First-principles data

Bi25GaO39 [P1], substitutional Pb impurity at the Bi site, site 1a at 0.25 0.07 0.58 by r²SCAN with HSE06 band edges (remark: further charges may be stable) => E(0/2+) - E_VBM 0.55 eV, E_CBM - E(0/2+) 2.88 eV, E(−/0) - E_VBM 0.61 eV, E_CBM - E(−/0) 2.82 eV
MgHf2O5 [Cmcm], Hf self-interstitial by DD-RSH-CAM (remark: further charges may be stable) => E(2+/4+) - E_VBM 5.80 eV, E_CBM - E(2+/4+) 2.26 eV, E(+/2+) - E_VBM 6.19 eV, E_CBM - E(+/2+) 1.87 eV
BeTe [F-43m] by r²SCAN => Be–Te nearest-neighbor distance 2.45 angstrom
rock-salt KF, neutral F vacancy, neutral, unpaired electrons: 1 by RPA+ on HSE06's orbitals (remark: not checked against measurements) => ΔEf referenced to half a gas-phase F2 molecule 6.70 eV